{"compound": "rock salt scandium monoselenide", "system": "-1% biaxial strain in the (001) plane", "method": "DFT (PBEsol)", "D(E) averaged from about 0.2 eV below to about 0.2 eV above E_F [states/eV per atom]": 0.575, "average band velocity magnitude at E_F [10⁵ m/s]": 6.805, "strain energy per atom [meV/atom]": 3.147, "mean biaxial stress (tension positive) [GPa]": -2.649}
{"compound": "delafossite PdCoO₂", "space_group": "R3̄m", "method": "DFT (r2SCAN)", "D(E) averaged from about 0.2 eV below to about 0.2 eV above E_F [states/eV per atom]": 0.122}
{"compound": "Ir₂Ni", "space_group": "P3̄m1", "system": "-1% uniaxial strain along [11-20]", "method": "hybrid DFT (HSE06)", "D(E) averaged from about 0.2 eV below to about 0.2 eV above E_F [states/eV per atom]": 0.508, "degree of spin polarisation around E_F [%]": 7.70, "maximum site-projected spin moment [μ_B]": 1.260, "strain energy per atom [meV/atom]": 2.092, "uniaxial stress σ (positive in tension) [GPa]": -5.276}
{"compound": "CaRuNiSi2", "space_group": "I-4m2", "method": "DFT (PBEsol)", "D(E) averaged from about 0.2 eV below to about 0.2 eV above E_F [states/eV per atom]": 0.373, "isotropic shear modulus μ (Hill approximation) [GPa]": 79.56, "Young's modulus E in the Hill approximation [GPa]": 197.6, "stiffness matrix element C11 [GPa]": 227.5, "stiffness matrix element C12 [GPa]": 97.08, "stiffness matrix element C13 [GPa]": 77.31}
{"compound": "ScTiFe₄", "space_group": "F4̄3m", "method": "r²SCAN+rVV10", "remark": "doubtful", "D(E) averaged from about 0.2 eV below to about 0.2 eV above E_F [states/eV per atom]": 0.392, "degree of spin polarisation around E_F [%]": -15.77, "maximum site-projected spin moment [μ_B]": 2.517}
{"compound": "CaZn₃Ga", "space_group": "I4mm", "system": "on the lattice of SrZn3Ga", "method": "r²SCAN+SOC", "D(E) averaged from about 0.2 eV below to about 0.2 eV above E_F [states/eV per atom]": 0.388}
{"compound": "PrRhSi", "space_group": "P4/nmm", "method": "EV93", "D(E) averaged from about 0.2 eV below to about 0.2 eV above E_F [states/eV per atom]": 3.598, "degree of spin polarisation around E_F [%]": 82.74, "maximum site-projected spin moment [μ_B]": 2.046}
{"compound": "PdMnO₂", "space_group": "R3̄m", "system": "on the lattice of PdCoO2", "method": "PBEsol+SOC", "D(E) averaged from about 0.2 eV below to about 0.2 eV above E_F [states/eV per atom]": 0.480, "maximum site-projected spin moment [μ_B]": 2.097, "magnitude of the largest atomic orbital magnetic moment [μ_B]": 0.005}
{"compound": "Ag₅Sn", "space_group": "C2", "system": "-1% biaxial strain in the (100) plane", "method": "hybrid DFT (HSE06)", "remark": "doubtful: this method may have relaxed the cell to another structure than the given one", "D(E) averaged from about 0.2 eV below to about 0.2 eV above E_F [states/eV per atom]": 0.222, "strain energy per atom [meV/atom]": 1.118, "mean biaxial stress (tension positive) [GPa]": -1.101}
{"compound": "Sc₂Te", "space_group": "P4/nmm", "method": "WC+SOC", "D(E) averaged from about 0.2 eV below to about 0.2 eV above E_F [states/eV per atom]": 0.974}
{"compound": "CaScZn₄", "space_group": "F4̄3m", "method": "hybrid DFT (HSE06)", "D(E) averaged from about 0.2 eV below to about 0.2 eV above E_F [states/eV per atom]": 0.347}
{"compound": "SrAuZn₃", "space_group": "I4mm", "method": "hybrid DFT (HSE06)", "D(E) averaged from about 0.2 eV below to about 0.2 eV above E_F [states/eV per atom]": 0.444}
{"compound": "ScTiMn₄", "space_group": "F4̄3m", "system": "-1% biaxial strain in the (111) plane", "method": "DFT (PBEsol)", "D(E) averaged from about 0.2 eV below to about 0.2 eV above E_F [states/eV per atom]": 1.237, "degree of spin polarisation around E_F [%]": 30.82, "maximum site-projected spin moment [μ_B]": 0.697, "strain energy per atom [meV/atom]": 1.724, "mean biaxial stress (tension positive) [GPa]": -2.419}
{"compound": "dicobalt carbide (Co₂C)", "space_group": "Pnnm", "system": "+1.2% uniaxial strain along [100]", "method": "DFT-LDA", "D(E) averaged from about 0.2 eV below to about 0.2 eV above E_F [states/eV per atom]": 0.981}
{"compound": "CrB-type HfPt", "method": "DFT (r2SCAN)", "D(E) averaged from about 0.2 eV below to about 0.2 eV above E_F [states/eV per atom]": 0.440, "average band velocity magnitude at E_F [10⁵ m/s]": 4.536, "direction-averaged Drude plasma frequency [eV]": 4.042, "ρ × λ (directional average) [10⁻¹⁶ Ω m²]": 17.36}
{"compound": "La₂BiAs", "space_group": "R3̄m", "method": "DFT (r2SCAN)", "D(E) averaged from about 0.2 eV below to about 0.2 eV above E_F [states/eV per atom]": 0.090}